ωB97M-V/SMD//B3LYP-D4 run on Ti(OH)3-NH2 + HO2⁻ in water, Ti-N cleavage with the O-O bond of HO2⁻ preserved (cluster model of the oxidized surface of a nitride of Ti), +3 explicit H₂O, c(etchant) = 1 mol/L, metal first coordinates the entering group, alternative to the most favorable path found (remark: this method missed its lab check; the metal has fewer neighbors than in many solids, so may react far more easily than its film; the metal may hold too few waters; ωB97M-V's barriers on metals are below measured ones) finished: Gibbs energy barrier at 25 °C (largest rise from the reactants or any minimum reached first) = 32.6 kJ/mol
binary-encounter-Bethe (BEB) theory on G0W0 levels//ωB97X-D3(BJ) run on gaseous GeH2(NMe3), name: dihydrido(trimethylamine)germanium (remark: this method missed its lab check) finished: peak total electron-impact ionization cross section = 16.6 Å²
r2SCAN run on Mo [Im-3m, cubic], unsupported nanowire of diameter 1.95 nm with its axis along [100], made, 60-atom repeat unit finished: share of the bulk's bonds lost in the ideal cut (bonds of up to 3.28 Å) = 14 %, share of undercoordinated atoms in the ideal cut = 47 %
r2SCAN with semicore states run on amorphous In-Ga oxide (In:Ga = 1:5), O atom (bonded to 1 In and 2 Ga at 1.85 to 2.23 Å), defect-free, quenched sample 5 (remark: such values missed their lab check; a learned potential made the glass) finished: quadrupole coupling C_Q of ¹⁷O = 4.56 MHz